Calculated properties

Compound & System & Theory & Remark & Work-function modification Δϕ due to the coating [eV] \\
\hline
(111) face of bare copper & ordered monolayer of the carboxylic acid C13H23F3O2 (R-COOH → RCOO* + ½ H2, R = 12,12,12-trifluorododecyl), 3.64 molecules per nm², 1 per cell & r2SCAN+rVV10 on rev-vdW-DF2 geometries & this kind of calculation missed its lab check; such changes were mostly too negative & -0.22 \\